{"compound": "ReAlSi", "space_group": "I4mm", "method": "r2SCAN", "volume [Å³ per atom]": 13.5}
{"compound": "GeSb4Se7", "space_group": "P-3m1", "method": "r2SCAN+rVV10", "magnetic moment [μB per atom]": 0.00}
{"compound": "tetragonal Ga2SiTe", "space_group": "I-42d", "method": "strained cells' levels (r2SCAN, without spin-orbit coupling)", "holes' deformation potential [eV]": 1.8}
{"compound": "cubic Y4ZnGa3", "space_group": "Im-3m", "method": "Meep, on r2SCAN", "wire-grid extinction ratio at 365 nm [dB]": 25.4, "wire-grid transmittance at 365 nm [%]": 68}
{"compound": "monoclinic V6O13", "space_group": "C2/m", "method": "r2SCAN+DMFT at 600 K, paramagnetic, with an assumed rate for phonons", "resistivity at 600 K by DMFT [μΩ cm]": 769, "Seebeck coefficient at 600 K by DMFT [μV/K]": -44}
{"compound": "BaAu2SiSe4", "space_group": "C2221", "method": "r2SCAN, of the electrons alone, at long wavelengths", "birefringence": 0.323, "refractive index": 2.652}
{"compound": "orthorhombic Ca2CuAl2", "space_group": "Immm", "method": "r2SCAN", "phonon-limited resistivity at 300 K along the best direction in r2SCAN, with any correction for spin-orbit coupling [μΩ cm]": 14.12}
{"compound": "monoclinic Pd2InAs", "space_group": "P21/c", "method": "G0W0 from r2SCAN", "lifetime of electrons at 2 eV by G0W0 [fs]": 8.9, "inelastic mean free path of electrons at 2 eV by G0W0 [nm]": 4.7, "inelastic mean free path of electrons at 5 eV by G0W0 [nm]": 1.31, "lifetime of holes at 2 eV by G0W0 [fs]": 11.2, "inelastic mean free path of holes at 2 eV by G0W0 [nm]": 3.0}